According to PBEsol on HSE06 geometries, a Si dangling bond (backed by two N and one O) with B in place of the Si (charge 0; 4.0 Å into the amorphous Si4O5N2 from the interface; nearest its centre are B at 0.0 Å, O at 1.4 Å and N at 1.5 Å) in a stack of Si<sub>4</sub>O<sub>5</sub>N<sub>2</sub> on (001) silicon (remark: atoms' shifts narrowly missed their lab check; one small model of the interface) has an initial-state O 1s binding energy shift due to the defect, for a single atom 3.8 Å from the defect centre of 0.04 eV, an initial-state O 1s binding energy shift due to the defect, for a single atom 3.9 Å from the defect centre of 0.02 eV and an initial-state O 1s binding energy shift due to the defect, for a single atom 4.0 Å from the defect centre of 0.01 eV.
At the PBEsol on HSE06 geometries level, an O vacancy with added N (charge +3; 0.6 Å into the amorphous SiO2 from the interface; nearest its centre are N at 0.0 Å, O at 1.2 Å and Si at 1.9 Å) in a stack of monoclinic HfO<sub>2</sub>(001) slab supported on non-crystalline SiO<sub>2</sub> (remark: atoms' shifts narrowly missed their lab check; one small model of the interface; includes a wider rearrangement of the stack; atoms move off their sites; the atoms were relaxed in a higher electronic state) shows an initial-state O 1s binding energy shift due to the defect, for a single atom 1.2 Å from the defect centre of 3.21 eV, an initial-state Si 2p binding energy shift due to the defect, for a single atom 1.9 Å from the defect centre of 1.25 eV, an initial-state Hf 4f binding energy shift due to the defect, for a single atom 2.4 Å from the defect centre of 0.99 eV, a change in O 1s binding energy on introducing the defect (initial-state model, single atom, lower in value of 2 kinds of site 2.6 Å from the defect centre) of 1.03 eV, a defect-induced O 1s XPS binding energy shift in the initial-state approximation for the one atom of the higher-valued of 2 types located 2.6 Å from the center of the defect of 1.86 eV and an initial-state O 1s binding energy shift due to the defect, for a single atom 2.7 Å from the defect centre of 1.82 eV.